First-principles data

a-Al2O3/a-SiO2 stack, Al atom (bonded to 4 O at 1.71 to 1.86 Å; 2.3 Å from the defect's centre; 2.8 Å into the amorphous Al2O3 from the interface) at interstitial H (charge +1; 4.0 Å into the amorphous Al2O3 from the interface) in a stack | PBEsol ΔSCF on HSE06 geometries (remark: atoms' shifts narrowly missed their lab check; one small model of the interface; the frozen core made Al's shifts 12% off in test molecules) | core-level Al 2p binding-energy shift (relative to the mean line inside the amorphous Al2O3 without the defect): 1.36 eV | initial-state part of the Al 2p shift (relative to the mean line inside the amorphous Al2O3 without the defect): 1.20 eV | final-state (screening) part of the Al 2p shift (relative to the mean line inside the amorphous Al2O3 without the defect): 0.16 eV